Computed values

1. trigonal PdTe5 in P-3m1, #164: DFT-r2SCAN density 7.19 g/cm³, energy above competing phases 67 meV/atom, cohesive energy 2.68 eV/atom, states at Fermi level 0.39 per eV per atom
2. triclinic SnAgF6 in P-1, #2: DFT-r2SCAN density 4.86 g/cm³, energy above competing phases -33 meV/atom, cohesive energy 3.60 eV/atom
3. hexagonal Pt6LaB2 in P6/mmm, #191: DFT-r2SCAN density 14.54 g/cm³, energy above competing phases -74 meV/atom, cohesive energy 6.36 eV/atom, states at Fermi level 0.30 per eV per atom
4. As2TeSe2 in C2/m: DFT-r2SCAN density 5.24 g/cm³, energy above competing phases 14 meV/atom, cohesive energy 2.70 eV/atom
5. tetragonal ordered Mg0.8Hg0.2S in I4/m, #87: DFT-r2SCAN density 4.12 g/cm³, energy above competing phases 70 meV/atom, cohesive energy 3.53 eV/atom
6. rock-salt SrSe in Fm-3m: DFT-r2SCAN density 4.48 g/cm³, cohesive energy 4.54 eV/atom; vs measured: density = 4.54 g/cm³, cohesive energy = 191 kcal/mol, or 4.14 eV per atom (298 K)
7. tetragonal CoLaGeN in P4/nmm, #129: DFT-r2SCAN density 7.45 g/cm³, energy above competing phases -45 meV/atom, cohesive energy 5.19 eV/atom, states at Fermi level 0.42 per eV per atom
8. cubic MgLi6I8 in Fm-3m, #225: DFT-r2SCAN density 4.12 g/cm³, energy above competing phases 18 meV/atom, cohesive energy 2.76 eV/atom
9. C6H7O2N3 in P212121: r²SCAN+D4 density 1.63 g/cm³, energy above competing phases 324 meV/atom
10. rhombohedral Si2BP in R3m, #160: DFT-r2SCAN density 2.58 g/cm³, energy above competing phases 280 meV/atom, cohesive energy 4.69 eV/atom
11. tetragonal MnRb2F5 in P4/mmm, #123: r²SCAN+U density 3.52 g/cm³, energy above competing phases -7 meV/atom
12. monoclinic Sc2BaSi3O10 in P2_1/m, #11: DFT-r2SCAN density 3.93 g/cm³, energy above competing phases -6 meV/atom, cohesive energy 6.67 eV/atom
13. CsMgCl3 in P63/mmc: r²SCAN+rVV10 density 3.19 g/cm³, energy above competing phases -26 meV/atom, cohesive energy 3.66 eV/atom; vs measured: density = 3.09 g/cm³ (hexagonal, CsNiCl3 type, single crystal, X-ray density)
14. orthorhombic MnPaSi in Pnma, #62: DFT-r2SCAN density 9.65 g/cm³, energy above competing phases -14 meV/atom, cohesive energy 5.22 eV/atom, states at Fermi level 0.82 per eV per atom
15. cubic CrTmF6 in Fm-3m, #225: r²SCAN+U density 4.25 g/cm³, energy above competing phases 39 meV/atom
16. cubic PbZrO3 in Pm-3m: DFT-r2SCAN density 7.99 g/cm³, energy above competing phases 92 meV/atom, cohesive energy 6.06 eV/atom; vs measured: density = 7.9826 g/cm³ (cubic perovskite, 520 K, X-ray density from lattice constant)
17. tetragonal BeHg3S4 in I-42m, #121: DFT-r2SCAN density 6.84 g/cm³, energy above competing phases 50 meV/atom, cohesive energy 2.56 eV/atom
18. hexagonal BiAlMg14 in P-6m2, #187: DFT (LDA) density 2.77 g/cm³, energy above competing phases 27 meV/atom, states at Fermi level 0.39 per eV per atom
19. orthorhombic WNbB2 in Amm2, #38: DFT-r2SCAN density 11.44 g/cm³, energy above competing phases -11 meV/atom, cohesive energy 7.31 eV/atom, states at Fermi level 0.36 per eV per atom
20. HgIn2Te in R-3m: r²SCAN+rVV10 density 8.18 g/cm³, energy above competing phases 16 meV/atom, cohesive energy 2.35 eV/atom, states at Fermi level 0.31 per eV per atom
21. orthorhombic HfSe in Pnma, #62: DFT-r2SCAN density 10.82 g/cm³, energy above competing phases 102 meV/atom, states at Fermi level 0.27 per eV per atom
22. orthorhombic Mn2YGeC in Cmcm, #63: DFT-r2SCAN density 6.26 g/cm³, energy above competing phases 33 meV/atom, cohesive energy 4.87 eV/atom, states at Fermi level 0.46 per eV per atom
23. antipovite (Cu5O10P2): DFT-r2SCAN density 4.76 g/cm³, cohesive energy 4.66 eV/atom
24. trigonal Bi2Sr2Te5 in P-3m1, #164: r²SCAN+rVV10 density 6.32 g/cm³, energy above competing phases 36 meV/atom, cohesive energy 3.41 eV/atom
25. orthorhombic ordered Cd0.2Zn0.8S in Imm2, #44: DFT-r2SCAN density 4.30 g/cm³, energy above competing phases 11 meV/atom, cohesive energy 3.11 eV/atom
26. Ba2CoGe2O7 in C2/c: r²SCAN+U density 5.12 g/cm³, energy above competing phases 6 meV/atom
27. tetragonal MgAg2GeS4 in I-4, #82: r²SCAN+rVV10 density 4.15 g/cm³, energy above competing phases 18 meV/atom, cohesive energy 3.70 eV/atom
28. MgF2 in Pbcn: DFT-r2SCAN density 3.22 g/cm³, energy above competing phases 7 meV/atom, cohesive energy 4.98 eV/atom; vs measured: MgF2 (P42/mnm): density = 3.13 g/cm³ (293 K), cohesive energy = 4.91 eV per atom (heats of formation)
29. cubic CdGd2Se4 in Fd-3m, #227: DFT-r2SCAN density 5.98 g/cm³, energy above competing phases 12 meV/atom, cohesive energy 4.49 eV/atom; vs measured: CdGd2Se4 (Th3P4 type, I-43d): density = 6.94 g/cm³
30. monoclinic RuLa3Si3 in C2/m, #12: DFT-r2SCAN density 6.01 g/cm³, energy above competing phases 44 meV/atom, cohesive energy 5.37 eV/atom, states at Fermi level 0.42 per eV per atom
31. cubic KCs2AsBr6 in Fm-3m, #225: DFT-r2SCAN density 3.75 g/cm³, energy above competing phases 38 meV/atom, cohesive energy 2.73 eV/atom
32. YMo16O44 in P1: r²SCAN+U density 4.06 g/cm³, energy above competing phases 3 meV/atom